ordered Sr0.5Ca0.5Te2 (P4/nbm, #125) | HSE06 hybrid DFT | cell parameter a: 6.942 Å | c-axis lattice parameter: 8.239 Å | crystal density: 5.337 g/cm3 | ⟨dNN⟩: 2.974 Å | minimum first-shell distance around Ca: 3.321 Å | maximum first-shell Ca–neighbour separation r_max: 3.321 Å
Co4Cu2AgIr (P3m1, #156) | DFT-LDA | net magnetic moment μ: 0.93 Bohr magnetons per atom
Zr2V2C3N (R-3m) | r2SCAN meta-GGA | ΔEf: -0.84 eV/atom
Pb7SSe4Te2 (R-3m, #166), +0.8% uniaxial strain along [11-20] | r2SCAN meta-GGA | E(ε) − E(0): 0.324 meV/atom | σ_uniaxial (tensile > 0): 0.442 GPa
Au7PtHf (Imm2, #44) | r2SCAN meta-GGA | mean atomic volume: 17.6 Å³ per atom
NiFe (Pmma, #51) | DFT (PBEsol) | crystal density: 8.820 g/cm3 | ⟨dNN⟩: 2.463 Å | cell parameter a: 4.051 Å | unit-cell parameter b: 2.472 Å | c-axis lattice parameter: 4.306 Å | average nearest-neighbor distance at the 12-coordinate Ni site: 2.479 Å; vs observed: NiFe (tetrataenite, P4/mmm): density = 8.28 g/cm³
tin dioxide (Ama2, #40) | DFT (PBEsol) | average electron effective mass: 0.50 m_e; vs observed: SnO2 (P42/mnm): electron mass = 0.3 m_e (density-of-states)
Cu9Pd2Pt (P4/mmm, #123) | EAM (force field) | mean atomic volume: 12.4 Å³ per atom
InPd7 (I4/mmm, #139) | WC | computed energy band gap: 0.00 eV
TiP2O6F2 (P-3) | HSE06+BSE | Eb^exc of the direct-exciton ground state: 1.595 eV | spectral position of the lowest-energy bright exciton: 3.610 eV | refractive index n at 589 nm with electron-hole interaction: 1.884
CN (P6_3mc, #186) | r2SCAN meta-GGA | crystal density: 3.337 g/cm3 | ⟨dNN⟩: 1.320 Å | cell parameter a: 2.657 Å | c-axis lattice parameter: 4.236 Å | minimum nearest-neighbour distance for C: 1.320 Å
magnesium orthosilicate (P-3m1, #164), -0.75% uniaxial strain along [1-100] | HSE06 hybrid DFT | computed energy band gap: 6.66 eV; vs observed: unstrained Mg2SiO4 (forsterite, Pnma): band gap = 8.8 eV (298 K, approximate value)
ordered Zr0.5Ti0.5PdCuAl (P-4m2, #115), +2.25% uniaxial strain along [001] | HSE06 hybrid DFT | density of states N(E) averaged over approximately EF ± 0.2 eV: 0.290 states/eV per atom
ordered Hf0.5Zr0.5WSeTe3 (Pm, #6) | rev-vdW-DF2 | crystal density: 8.429 g/cm3 | ⟨dNN⟩: 2.693 Å | cell parameter a: 6.699 Å | unit-cell parameter b: 3.536 Å | c-axis lattice parameter: 12.99 Å | β (conventional cell): 91.32 °
Bi2S2Se (R3m, #160) | r2SCAN+D3(BJ) | lowest q = 0 optical phonon frequency ν_opt (minus sign if imaginary): 40.19 cm-1
CuAl3W10Ti2 (Fmm2, #42), +3% biaxial strain in the (001) plane | DFT (PBEsol) | mean atomic volume: 15.7 Å³ per atom
Zn7PbS7Se (P3m1, #156) | PBEsol+D3(BJ) | ΔEf: -0.76 eV/atom
Bi4Ag3La3 (I-43d, #220) | DFT (PBEsol) | ΔEf: -0.68 eV/atom
MoFe2 (P6_3/mmc, #194), +1.5% biaxial strain in the (11-20) plane, other dimensions held | DFT (PBEsol) (remark: doubtful) | net magnetic moment μ: 0.40 Bohr magnetons per atom
Gd2B3C2 (Cmmm, #65), +1.5% uniaxial strain along [001], other dimensions held | HSEsol | net magnetic moment μ: 2.06 Bohr magnetons per atom
V2La2C3 (C2/m, #12) | DFT (PBEsol) | ΔEf: -0.34 eV/atom
LiTaS3 (Pnma), +1% biaxial strain in the (010) plane | r2SCAN meta-GGA | mean atomic volume: 19.2 Å³ per atom
CoFeRu4Sc6 (P4/mmm, #123), +3% uniaxial strain along [100] | optB88-vdW | net magnetic moment μ: 0.10 Bohr magnetons per atom
InHg2AuS4 (Pmn2_1, #31) | DFT (PBEsol) | ΔEf: -0.25 eV/atom